First-principles data

ordered MgTe0.5S0.5 [No. 6] was studied in r2SCAN meta-GGA, where its static dielectric constant equals 7.2.

Within r²SCAN+D3(BJ), BaFBr [No. 62] is found to have a static dielectric constant of 6.1.

Within r2SCAN meta-GGA, BaSi4O9 [No. 188] is found to have a static dielectric constant of 7.9.

Cs5HBr4 [No. 12] was studied in DFT (PBEsol), where its static dielectric constant equals 7.0.

NaLi2BrI2 [No. 139] (P = 4 GPa) was studied in AM05, where its static dielectric constant equals 9.0.

Within DFT (PBEsol), BaHgSe2 [No. 38] (uniaxial ε_[100] = +2%, ε⊥ = 0) (remark: doubtful) is found to have a static dielectric constant of 15.2.

Within DFT (PBEsol), BaLaNO [No. 8] (remark: doubtful: it relaxed to a cell whose proportions differ from the given one's by over 8%) is found to have a static dielectric constant of 80.7.

Within r2SCAN meta-GGA, KAgTl2O2 [Cm] is found to have a static dielectric constant of 20.2.

Within r2SCAN meta-GGA, BaPbCdO2Br2 [No. 8] is found to have a static dielectric constant of 13.1.

Within r2SCAN meta-GGA, ordered Ta2.5Nb0.5N5 [No. 38] is found to have a static dielectric constant of 46.6.

Within DFT (PBEsol), NaGaS2 [No. 164] is found to have a static dielectric constant of 16.2.

CsK4CuO2Se [No. 123] was studied in DFT (PBEsol) (remark: doubtful), where its static dielectric constant equals 9.0.